Computed values

ferroelectric orthorhombic HfO2, Mg–N defect pair (Mg_Hf–N_O), charge +2, spin 1/2, on the O site with 3 Hf at a mean 2.10 Å, about C1 symmetry, nucleus: Mg with 6 O at 1.93 to 2.36 Å and 1 N at 2.29 Å, part of the defect, 2.29 Å from the atom with the most spin by HSE (remark: the electron may be partly the host's own; the isotropic part lacks core polarization) → magnesium-25 hyperfine interaction along the principal axis of weakest coupling 1.95 MHz, ²⁵Mg A-tensor eigenvalue ranked second by absolute value 2.02 MHz, magnesium-25 hyperfine interaction along the principal axis of strongest coupling 2.53 MHz